Calculated properties

DFT-HSE06 predicts that BaCs2O7V2 (R-3m) has a computed band gap of 5.1 eV. DFT-r2SCAN gives Ba2Rh2Cu (Immm) an elastic modulus c11 of 108 GPa, an elastic modulus c12 of 47.7 GPa, an elastic modulus c13 of 23.5 GPa, an elastic modulus c22 of 66.6 GPa, an elastic modulus c23 of 36.7 GPa and an elastic modulus c33 of 82.0 GPa. r²SCAN shifted to the HSE06 gap predicts that GaH4K (P42/nmc) has a photon energy at which the direct absorption coefficient reaches 1 μm⁻¹ of 6.07 eV, a computed optical absorption onset relative to E_g of 0.42 eV, a photon energy at which the direct absorption coefficient reaches 10 μm⁻¹ of 6.29 eV, a direct contribution to the absorption coefficient at 589 nm of 0.00 per μm and a maximum theoretical PV efficiency for a 0.5-micrometer-thick absorber (direct absorption only) of 0.0 %. r²SCAN+SOC predicts that Mg2MnN2 (C2/m) has a MAE per unit volume of 0.73 MJ/m³ and a MCA energy of 0.27 meV per magnetic atom. DFT-r2SCAN gives Al3MgRu2 (P4/mmm) an average interband contribution to Im(ε) in the 800–2500 nm range of 13. r²SCAN shifted to the HSE06 gap gives BiCeLi2S4 (P2/m) an index of refraction at 589 nm approximately perpendicular to the bc-plane of 2.44, a 589 nm refractive index for polarization 3° off the c-axis of 2.54 and a n (E ∥ b, λ = 589 nm) of 2.57. r²SCAN+rVV10 gives AuBa3Bi3 (Imm2) a barium 5d density of states at the Fermi energy per eV per barium atom of 0.14, a gold 5d density of states at the Fermi energy per eV per gold atom of 0.011, a bismuth 6s density of states at the Fermi energy per eV per bismuth atom of 0.010 and a bismuth 6p density of states at the Fermi energy per eV per bismuth atom of 0.090. r²SCAN+rVV10 gives C12H12Cl2N2O3 (P-1) a per-atom electron population of the occupied C(2p) states of 2.6, a centre of gravity of the occupied C 2p states with respect to the top of the valence band of -5.24 eV, a per-atom electron population of the occupied H(1s) states of 0.7, a centre of gravity of the occupied H 1s states with respect to the top of the valence band of -5.71 eV, a per-atom electron population of the occupied O(2p) states of 4.5 and a centre of gravity of the occupied O 2p states with respect to the top of the valence band of -4.02 eV. r²SCAN+U predicts that F7LaMn (P21/c) has an elastic modulus c46 of -19.4 GPa. DFT-r2SCAN predicts that AgCu7 (Pmmm) has a bare intraband plasma frequency ħω_p of 8.69 eV, a plasmonic figure of merit −ε′/ε″ at 633 nm of 1.4, an opaque-surface solar absorptance α_sol of 19 %, a luminous transmittance T_lum for a 10 nm thin film of 41 %, a width of the photon-energy range with hyperbolic dispersion of 0.00 eV and an average interband contribution to Im(ε) in the 800–2500 nm range of 3.0. DFT-r2SCAN predicts that Ga4RuY (P21/m) has a lightness in the CIE L*a*b* color space of 80, an a* value of 0.00, a CIELAB b* of 1 and a C* value in CIELAB color space of 1. DFT-r2SCAN gives W3FeB3 (Cmcm) a per-atom electron population of the occupied W(5d) states of 4.9, an occupied W 5d band center relative to the Fermi level of -4.12 eV, a per-atom electron population of the occupied Fe(3d) states of 6.8, an occupied Fe 3d band center relative to the Fermi level of -2.87 eV, a per-atom electron population of the occupied B(2p) states of 2.6 and an occupied B 2p band center relative to the Fermi level of -5.62 eV. r²SCAN+rVV10 predicts that PtSe4 (P21/c) has an elastic modulus c44 of 52.5 GPa, an elastic modulus c55 of 8.8 GPa, an elastic modulus c66 of 5.9 GPa, an elastic modulus c15 of 2.2 GPa, an elastic modulus c25 of -0.5 GPa and an elastic modulus c35 of 0.8 GPa. r²SCAN+U predicts that Ba3Mn2ZrO9 (P63/mmc) has a per-atom electron population of the occupied Ba(5p) states of 5.9, a centre of gravity of the occupied Ba 5p states with respect to the top of the valence band of -10.43 eV, a per-atom electron population of the occupied Mn(3d) states of 4.8, a centre of gravity of the occupied Mn 3d states with respect to the top of the valence band of -3.64 eV, a per-atom electron population of the occupied Zr(4d) states of 1.9 and a centre of gravity of the occupied Zr 4d states with respect to the top of the valence band of -3.03 eV. r²SCAN+rVV10 predicts that K7O2Cl3 (I4/mmm) has a hole effective mass in the ab plane of 1.2 m_e. DFT-r2SCAN predicts that EuP2Ru2 (I4/mmm) has a lightness in the CIE L*a*b* color space of 71, an a* value of 3, a CIELAB b* of -2 and a C* value in CIELAB color space of 3. DFT-r2SCAN gives ZnSe (Fm-3m) an absorption cross section per unit volume of a small sphere in water from 400 to 700 nm of 2.3 μm²/μm³ and an absorption cross section per unit volume of a small sphere in water from 700 to 1350 nm of 0.33 μm²/μm³. r²SCAN+rVV10 predicts that C8H24Ge2InP (P-1) has a conduction-band density-of-states effective mass of 0.51 m_e, a conduction-band effective DOS at 300 K of 9.2e+18 cm^-3, an energy distance from the lowest conduction band to the next of 0.29 eV, an effective mass of a hole (m*_h) of 17 m_e, a valence-band density-of-states effective mass of 9.6 m_e and an effective valence band density of states (300 K) of 7.4e+20 cm^-3. DFT-r2SCAN gives Al4NiRh5 (P4/mmm) a rigidity modulus of 112 GPa, a modulus of elasticity in tension of 287 GPa, a Poisson's ratio σ of 0.28, a mass density of 8.66 g/cm^3, a bulk modulus −V(∂P/∂V) of 218 GPa and a universal anisotropy index (5G_V/G_R + K_V/K_R − 6) of 0.11. DFT-r2SCAN predicts that N9Si3Y5 (Cmce) has an effective hole mass parallel to a of 0.69 m_e, a hole mass along the b-axis of 1.4 m_e and a c-axis hole mass m_h,c of 6.3 m_e. DFT-r2SCAN gives BaZn2Sn2 (I4/mmm) an interband part of Im ε(ω) at a photon energy of 0.5 eV of 21, an interband part of Im ε(ω) at a photon energy of 0.75 eV of 17, an interband part of Im ε(ω) at a photon energy of 1 eV of 18, an interband part of Im ε(ω) at a photon energy of 1.25 eV of 24, an interband part of Im ε(ω) at a photon energy of 1.5 eV of 28 and an interband part of Im ε(ω) at a photon energy of 2 eV of 24. DFT-r2SCAN gives Bi2CrHf3Zr3 (P-62m) a bulk resistivity times mean free path along the axis where the product is largest of 57.4 ×10⁻¹⁶ Ω m² and a spin polarization of the current of 40 %. DFT-HSE06 predicts that CrF6Sr (R-3) has a computed direct gap E_g^dir of 3.35 eV. DFT-r2SCAN gives CuLaNi2 (R3m) a bulk resistivity times mean free path along the axis where the product is largest of 22.1 ×10⁻¹⁶ Ω m².